First-principles data

crystal & symmetry & case & functional & remark & result \\
\hline
Ruddlesden-Popper Ba$_3$Zr$_2$S$_7$ & I4/mmm, tetragonal & - & PBE & - & ΔH$_f$ -1.91 eV/atom \\
hexagonal Pd$_2$Ge & P6$_3$/mmc, hexagonal & - & PBEsol & - & mean density of states in a window of roughly ±0.2 eV centred on E$_F$ 0.563 states/eV per atom \\
trigonal Ge$_2$Si$_9$C & P3m1, trigonal & -0.8% equibiaxial strain in (0001) & SevenNet-0 (machine-learned potential) & - & cell volume per atom 19.1 Å³/atom \\
monoclinic Cs$_3$La$_3$Si$_2$Cl$_4$ & Cc, monoclinic & - & PBE & - & cell volume per atom 39.2 Å³/atom \\
orthorhombic GaN & Fmm2, orthorhombic & pressurized to 1.5 GPa & GFN1-xTB (tight binding) & doubtful: it relaxed to a cell whose proportions differ from the given one's by over 8% & softest optical mode frequency at q = 0 (negative if unstable) -206.9 1/cm \\
rhombohedral InAlSe$_3$ & R$\bar{3}$, rhombohedral & - & PBEsol & - & cell volume per atom 22.8 Å³/atom \\
Sr2Hf7O16 & R-3 & -1.5% biaxial strain in the (0001) plane & PBE & - & strain energy E$_s$ 6.527 meV atom⁻¹; average in-plane normal stress (+ tensile, − compressive) -5.346 GPa \\
monoclinic YScIn$_2$N$_4$ & Cm, monoclinic & +4.5% shear deformation between [001] and [010] & vdW-DF-cx & doubtful & hole effective mass (harmonic mean over directions) 0.565 m₀ \\
trigonal Mn$_2$NCl & P3m1, trigonal & fixed Co$_2$NCl cell & AM05 & - & magnetic moment per atom 0.70 Bohr magnetons per atom \\
SnSiGe2 & R3m & - & PBE & doubtful: it includes the strain energy of another functional's geometry & ΔH$_f$ 0.09 eV/atom \\
TaCo2 & Fd-3m & - & r2SCAN & - & mean density of states in a window of roughly ±0.2 eV centred on E$_F$ 0.794 states/eV per atom; spin polarization ratio near the Fermi energy 18.40 %; maximum spin magnetic moment on a single atom 1.392 Bohr magnetons \\
hexagonal TiMo$_3$N$_4$ & P$\bar{6}$m2, hexagonal & - & r2SCAN & - & length of lattice vector a 2.848 angstrom; unit cell dimension c 11.32 angstrom; density 8.179 g/cm³; average nearest-neighbour interatomic distance 2.142 angstrom; d$_{min}$(N–first shell) 2.125 angstrom; distance from nitrogen to the furthest atom in its first coordination sphere 2.249 angstrom \\
orthorhombic TiWO$_5$ & Amm2, orthorhombic & - & LDA & - & length of lattice vector a 3.742 angstrom; cell length b 3.780 angstrom; unit cell dimension c 12.55 angstrom; density 5.830 g/cm³; average nearest-neighbour interatomic distance 1.874 angstrom; d$_{min}$(O–first shell) 1.810 angstrom \\
rhombohedral Bi$_2$RuFeO$_6$ & R3, rhombohedral & - & r2SCAN & doubtful: the average over energy may be far from the value at the Fermi level itself, and can even change the other way & mean density of states in a window of roughly ±0.2 eV centred on E$_F$ 0.593 states/eV per atom; spin polarization ratio near the Fermi energy 0.83 % \\
AlBN2 & P3m1 & +2.4% uniaxial strain along [0001] & PBEsol & - & calculated band gap E$_g$ 3.75 eV \\
tetragonal ZnPb$_3$O$_4$ & P4mm, tetragonal & fixed ZnSn$_3$O$_4$ cell & PBE+D3(BJ) & - & average nearest-neighbour interatomic distance 2.184 angstrom; mean Pb-site bond distance (CN = 4) 2.307 angstrom \\